Calculated properties

formula  system  method  remark  ¹⁷O quadrupolar coupling constant C_Q [MHz]
amorphous InGaZnO4 (cooled at 270 K/ps)  O atom (bonded to 1 In, 2 Ga and 1 Zn; 2.79 Å from the defect) at interstitial H (charge -1; as a hydroxyl; nearest metals Ga at 2.4 Å, In at 2.5 Å, Zn at 2.6 Å, In at 2.7 Å and Zn at 2.7 Å)  HSE06 on r2SCAN geometries  such values missed their lab check; a learned potential made the glass; it may ionize in a larger cell; metals trap two of the electrons, and in HSE06 such forms are almost never as stable as charge +1; includes a lasting rearrangement of the glass  2.58
amorphous multicomponent oxide with In, Ga and Zn cations in a mole ratio of 4:2:3  O atom (bonded to 2 In and 2 Zn; 2.98 Å from the defect) at interstitial H (charge +1; as a hydroxyl; nearest metals Zn at 2.4 Å, In at 2.5 Å, Zn at 2.5 Å, In at 2.6 Å and In at 2.6 Å)  LAK on r2SCAN geometries  such values missed their lab check; a learned potential made the glass  -2.84